| Formula | Space group | System | Functional | Remark | Result |
|---|---|---|---|---|---|
| Pt2AuZn3 | P4/mmm | - | PET-OMat-S (machine-learned potential) | - | lowest optical phonon frequency at Γ (imaginary shown as negative) 41.91 cm^-1 |
| Hf5TiC6 | P4/mmm | neutral Hf vacancy (site 3 of 3), 48-atom cell, from the pure elements | LDA | doubtful: it includes the strain energy of another functional's geometry | energy of formation 10.05 eV |
| (001) CuPtBiS3 surface | P2_12_12_1 | thickness t = 18.7 Å | r²SCAN | - | electron affinity 4.31 eV |
| PtRh2S4 | I41/amd | neutral Xe interstitial, 28-atom cell, from the pure elements | GGA-PBEsol | - | energy of formation 7.19 eV |
| (010) CsSnFBr2 surface | P2_1/m | thickness t = 13.1 Å | HSE | doubtful: the cells may differ in a second way, such as a distortion that only some of them made, so their differences needn't come from the stated change | electron affinity 2.02 eV |
| Pt6Cu5As | Immm | neutral Pt-on-Cu antisite (PtCu) (site 1 of 3), cell size N_atoms = 36 | r2SCAN+SOC | - | density of states within about 0.4 eV of the Fermi energy 0.474 states/eV per atom |
| HfVS2Se2 | C2/m | ultrathin sheet, 1 ML | PBEsol+DMFT | - | max. long-lived d moment (PM state) 1.041 Bohr magnetons; largest instantaneous d-shell moment m_inst 1.977 Bohr magnetons; mass enhancement factor 1.958 |
| Sr6RhPt | P-31c | neutral missing Rh atom (VRh), cell size N_atoms = 32 | GGA-PBEsol | - | density of states within about 0.4 eV of the Fermi energy 0.668 states/eV per atom |
| Zr2Pd2Au | Cmcm | - | HSE | - | computed E_gap 0.00 eV |
| (001) Na4SnSe4 surface | P-42_1c | thickness t = 14.5 Å | rVV10 | - | electron affinity 4.23 eV |
| CsInBiH | P3m1 | - | HSE | - | computed E_gap 0.42 eV |
| Ag3In4Sn | P3m1 | - | PBEsol+D3 | doubtful | density of states within about 0.4 eV of the Fermi energy 0.373 states/eV per atom |
| (001) Mn2Zn5 surface | C2/c | thickness t = 10.2 Å | HSE | not the ground state | net magnetic moment μ 1.21 μB per atom |
| Ag3ZnIn8 | - | (111)-oriented film, approx. thickness 11 Å, Sn instead of the outermost In | HSE | - | computed E_gap 0.00 eV |
| PdAu14In | Amm2 | neutral H interstitial (H(i)), cell size N_atoms = 32 | HSEsol | - | density of states within about 0.4 eV of the Fermi energy 0.239 states/eV per atom |
| TiCuAl2 | R-3m | - | PET-OMAD-S (machine-learned potential) | without LO-TO splitting | maximum zone-center phonon frequency (no LO-TO splitting) 335 cm^-1 |
| SnSiGe4C2 | Pm | - | r²SCAN | - | ΔHf 0.57 eV per atom |
| Hg2Zn6SeS7 | Cm | close pair | r²SCAN | - | computed largest gap near EF 1.450 eV; computed electronic gap between occupied and empty levels 1.450 eV |
| stephanite (Ag5SbS4) | - | Mg-on-Sb substitution (MgSb), 1-in-4 replacement | HSE | doubtful: it includes the strain energy of another functional's geometry | substitutional energy -0.57 eV |
| NaIrPb2O6 | R3 | - | GGA-PBEsol | - | density of states within about 0.4 eV of the Fermi energy 0.388 states/eV per atom |
| CsMg2Cd2As3 | P4mm | - | r²SCAN | - | lattice constant a 4.505 Å; c lattice constant 10.84 Å |
| Cu2ZnSiS3Se | Cm | - | GGA-PBEsol | - | compression modulus 87 GPa |
| NpSeO5 | - | N substituting for O (site 3 of 3) in a sheet, 5% N | HSE | doubtful | valence band maximum below the vacuum level 7.89 eV |
| HfAg7Au | Imm2 | - | r²SCAN | - | ΔHf 0.03 eV per atom |